crystal; space group; case; theory; remark; result
gaseous Sn(SiH3); -; name: (silyl)tin; ωB97M-V//ωB97X-D3(BJ); -; "Sn 5p AO contribution to the excess-electron MO (optimized anion) 93 %; H 1s AO contribution to the excess-electron MO (optimized anion) 4 %; rms radius of the anion orbital holding the extra electron after geometry relaxation 2.1 Å"
trigonal SiO2; P3121, trigonal; brittle cleavage parallel to the (10-11) crystallographic plane, alpha-quartz phase, O termination on both faces, corrugated cut with an interlock depth of 0.76 Å; r2SCAN meta-GGA; "the electronic state may change as the cut opens; this cut was chosen for its relaxed work, and a flat one may break fewer bonds; the indices depend on the axes' setting, which may be turned 180° about c from the usual one; on a k-mesh that may miss the band edges"; "calculated band-gap energy at an unrelaxed cleavage opening of 1.05 Å 2.15 eV; calculated band-gap energy at an unrelaxed cleavage opening of 1.4 Å 0.77 eV; calculated band-gap energy at an unrelaxed cleavage opening of 1.9 Å 0.00 eV; calculated band-gap energy at an unrelaxed cleavage opening of 2.6 Å 0.02 eV; calculated band-gap energy at an unrelaxed cleavage opening of 3.6 Å 0.00 eV"
non-crystalline InGaZnO4 formed by cooling at 3 kelvin per picosecond; -; O atom (bonded to 3 In and 1 Ga at 1.98 to 2.34 Å), quenched structure 5, no defects; r²SCAN with semicore states; "such values missed their lab check; a learned potential made the glass"; C_Q(¹⁷O) -2.74 MHz
WSi2(110)/O/WSi2(110) contact (C11b leads, 15.5 O atoms/nm²); -; listed in order from bottom to top, close-packed rows aligned in plane; r2SCAN meta-GGA; "an idealized interface; a lower structure may exist"; net charge per unit area of the O from Bader analysis -25.6 e/nm²
substrate-free HfO2 film 6 cation layers thick, cut parallel to the (101) plane of the tetragonal P42/nmc crystal; -; indexed on a 3.6 × 3.6 × 5.2 Å cell, bare, doped with 1 Zr for Hf per 45 Å² cell, dopants in the middle layers; one-shot HSE06 on r²SCAN+rVV10 orbitals and geometries; "not checked against measurements; the doped film is only metastable"; solution energy (taking up monoclinic ZrO2 and giving off monoclinic HfO2) -0.052 eV per Zr
amorphous mixed oxide of indium, gallium and zinc in the atomic proportions 2:1:2; -; "O atom (neighbours Ga at 1.87 Å (which has 4 O), Zn at 2.07 Å (5 O), Zn at 2.10 Å (4 O), In at 2.36 Å (5 O); 3.22 Å from the defect) at an O vacancy holding two H (charge 0; as two H on metals; the missing O was bonded to 3 In and 1 Ga; nearest metals Ga at 1.9 Å, In at 2.3 Å, In at 2.6 Å, In at 2.6 Å and Ga at 3.3 Å)"; HSE06 ΔSCF on r²SCAN geometries; "not checked against measurements; a learned potential made the glass"; O 1s XPS binding energy shift vs. the mean over O atoms in the defect-free film -0.13 eV
Ta; Im-3m; free-standing 1.32 nm diameter [100] nanowire, 25 atoms per repeat; r2SCAN meta-GGA; "magnetic here, unlike the bulk, perhaps spuriously; functionals differ widely on its moments"; "maximum atomic magnetic moment 0.13 Bohr magnetons; minimum atomic magnetic moment m_min (negative when opposite to the largest moment) 0.01 Bohr magnetons; Σμ_i over all atoms in the 25-atom cell 1.08 Bohr magnetons"
clean Ru(0001); -; "reaction Hf(NEtMe)4 → C12H31HfN4* + H* (by C-H scission; Hf(NEtMe)4 = tetrakis(ethylmethylamido)hafnium) at a full inhibitor layer of ethanol (bound by EtOH → C2H5O* + ½ H2; 5.7 per nm²), surface cell area 1.57 nm², p = 10 Pa"; transition-state theory on rev-vdW-DF2//r²SCAN+rVV10; "not checked against measurements; an unconfirmed saddle; the inhibitors move aside, over an unknown barrier; with estimated vibrations"; "Arrhenius activation energy of the reaction from the adsorbed state at 250 °C 1.68 eV; log10 of the rate constant from the adsorbed state in s⁻¹ at 250 °C -6.4; log10 of the reactive sticking probability at 250 °C -22.1"
the gas-phase reaction Al(C2H5)2(acac) → Al(CH3C(O)CHC(CH2)O)(C2H5) + C2H6; -; acac: acetylacetonate; CCSD(T)//PBE0-D3(BJ); not checked against measurements; enthalpy of reaction at 298 K 79.2 kJ mol⁻¹
bilayer of PtSSe (S-Pt-Se from the bottom) on H-MoTe2 midway between AbA BaC and AbA CbA stacking; -; stacking written from the bottom layer up, anion sites capitalized, lattice mismatch fully accommodated by strain; rev-vdW-DF2; "not checked against measurements; sensitive to the choice of valence shells"; "total energy referenced to the AbA BaC-stacked structure 23.46 meV per unit cell; perpendicular distance between facing atomic planes of neighbouring layers 3.206 Å"
cubic Cu; Fm-3m, cubic; freestanding 3.1 nm thick membrane with (111) surface orientation, made, slab of 15 atomic layers, ordered F adlayer (9 atoms/nm²) on the top surface; PBEsol on rescaled r²SCAN geometries; -; DOS(E_F) normalised by the number of atoms in the conductor 0.305 states/(eV atom)
elementary step SiCl* → Cl* + Si* on the Si-terminated NbSi2(10-12) slab; -; -; optB88-vdW//rev-vdW-DF2; not checked against measurements; ΔE of reaction with adsorbates at infinite separation -0.16 eV